DFT results

orthorhombic dicobalt phosphide; r2SCAN; magnetic moment per atom: 0.0 μB/atom
cobaltosic oxide (Co3O4) (C2/m); r²SCAN+U+rVV10; E_form: -1.1 eV atom⁻¹; vs observed: Co3O4 (Fd-3m): formation enthalpy -891 kJ/mol
ordered Ga1.5Al0.5O3 (P2_1/m); r2SCAN; magnetic moment per atom: 0.0 μB/atom
beta-sodium aluminum dioxide; r2SCAN; electronic contribution to the dielectric constant from r2SCAN: 2.49
dysprosium nickel phosphide DyNi2P2 (I4/mmm); r2SCAN; mean atomic volume: 14 Å3/atom
barium ruthenium oxide Ba7Ru8O32 (P1), (010) facet; r2SCAN; ΔE_ads(H2O) at the r²SCAN level: -0.70 eV
Ta3Zn (P4/nmm), (001) surface; r2SCAN (remark: on (001), next to Ta and Zn); adsorption energy ΔE_ads of H2O dissociated into neighboring fragments, calculated with r2SCAN: -1.61 eV
Cu2Al2Si5Se10 (C2); HSE06; calculated smallest direct gap: 2.12 eV; calculated band-gap energy (incl. SOC): 2.05 eV
NiSnF8 (C2/m); r²SCAN+rVV10; calculated E_gap: 0.7 eV
Ti5Pt2C4 (R-3m); r2SCAN; E_form: -0.9 eV atom⁻¹
LiIn2AsTeSe (Imm2); r²SCAN+rVV10; magnetic moment per atom: 0.0 μB/atom
gallium telluride GaTe3 (P-3m1), (0001) facet; r²SCAN+D4; γ_surf: 0.1 J/m2